Calculated properties

compound	symmetry	method	remark	enthalpy of mixing ΔH_mix from the P312 end members RbLiSnCl6 and RbLiSnBr6 [meV/atom]
RbLiSnBr3Cl3	P1, triclinic	r2SCAN50	doubtful: it includes the strain energy of another functional's geometry	0.320
RbLiSnBr5Cl	P1, triclinic	DFT (r2SCAN)	-	-0.423